## a parallel bilayer of WSi2N4 midway between AbBcBbA BcCaCcB and AbBcBbA CaAbAaC stacking, at -2% biaxial strain, sites lettered from the bottom, anions in capitals
LDA results
remark: not checked against measurements
relative energy with respect to AbBcBbA BcCaCcB stacking: 8.09 meV per unit cell
interlayer spacing d (between the facing atomic planes): 3.107 Å